{"formula": "calcite-type cobaltous carbonate", "case": "at T = 600 K", "xc": "r2SCAN+U", "phonon frequency at which cumulative κ_lat reaches 50% of the total [cm^-1]": 109, "phonon frequency at which cumulative κ_lat reaches 90% of the total [cm^-1]": 252}
{"formula": "CaGaN", "sg": "P4/nmm", "xc": "r2SCAN + SOC", "remark": "The undoped crystal's own electrons and holes change the coefficient by 10 μV/K or more up to 10²¹ per cm³ at 300 K, up to 10²¹ at 600 K and up to 10²¹ at 900 K, and the second set's often at heavier doping and lower temperature too. Those values, of which some even have their sign reversed, hang on the overlap, and on giving electrons and holes the same relaxation time. r2SCAN can close a real gap. HSE06 gives these bands no gap", "thermopower S (undoped, T = 300 K) [μV/K]": -6, "thermopower S (undoped, T = 600 K) [μV/K]": -11, "thermopower S (undoped, T = 900 K) [μV/K]": -17}
{"formula": "ordered LaGa0.5Al0.5O3", "sg": "C2/m, No. 12", "case": "at T = 600 K", "xc": "DFT (r2SCAN)", "median free path of the heat carriers [nm]": 1.9, "median phonon group velocity (heat-carrying modes) [km/s]": 3.1, "median heat-carrier lifetime [ps]": 0.92}
{"formula": "boron subarsenide (B6As)", "xc": "DFT (r2SCAN)", "√⟨u²⟩ per Cartesian component for B at 0 K [Å]": 0.050, "√⟨u²⟩ per Cartesian component for As at 0 K [Å]": 0.032}